Calculated properties

Compound & Space group & Functional & Remark & Result \\
\hline
Mg(BH4)2 & F222 & HSE & - & computed band gap 7.7 eV \\
CuCoMnO4 & P4122 & r2SCAN+U & One compound that might be among its lowest competing phases, Cu2Co3MnO8 (structure by analogy, space group P4_332, with 56 atoms in its primitive cell), went uncalculated, so the energy above the hull may be too low & energy above hull 39 meV/atom \\
C$_{12}$H$_8$O$_3$ & P$\bar{1}$ & r2SCAN+rVV10 & - & mean Bader basin volume (C) 9.4 Å³; mean Bader basin volume (H) 6.4 Å³; mean Bader basin volume (O) 15.9 Å³ \\
Cu1 Hf2 Mn1 & Fm$\bar{3}$m & r²SCAN & - & interband ε2 (0.5 eV) 45; interband ε2 (0.75 eV) 39; interband ε2 (1 eV) 30; interband ε2 (1.25 eV) 33; interband ε2 (1.5 eV) 25; interband ε2 (2 eV) 22 \\
Rb2In2(Te4O10)(TeO3)2 & P-1 & r²SCAN & - & electron mass (at 2° from a) 1.5 m_e; electron mass (at 23° from [01−1]) 4.3 m_e; electron mass (at 12° from [011]) 11 m_e \\
Al2 La5 Sb1 & I4/mcm & r²SCAN & - & elastic constant (C11) 72.3 GPa; elastic constant (C12) 35.2 GPa; elastic constant (C13) 39.6 GPa; elastic constant (C33) 47.4 GPa; elastic constant (C44) 27.2 GPa; elastic constant (C66) 29.8 GPa \\
Cd3 Mg3 Rh2 & P$\bar{6}$2m & r²SCAN & - & states at the Fermi level 0.39 per eV per atom \\
Bi1 In2 O6 Sr1 & R3 & r²SCAN & - & bulk over shear modulus 2.53; longitudinal sound speed 5.17 km/s; transverse sound speed 2.63 km/s; mean sound speed 2.95 km/s; Debye temperature 362 K; minimum lattice thermal conductivity 0.99 W/(m K) \\
Cl6 Cr1 Sr1 Tl1 & P$\bar{3}$1c & r2SCAN+U+rVV10 & - & quadrupole coupling size (Cl) 22.8 MHz; highest NQR line (Cl) 11.7 MHz \\
Ba2 Pt2 Sn1 & Immm & r²SCAN & - & electrons per atom (filled shells, Sn 5p) 3.4; band centre from the Fermi level (filled shells, Sn 5p) -2.39 eV \\
C6H16Cl4CoN2 & C2/c & HSE & - & computed least direct gap 4.82 eV \\
Sc1 Ti5 & C2/c & r²SCAN & - & mean Bader basin volume (Sc) 13.1 Å³; mean Bader basin volume (Ti) 19.0 Å³ \\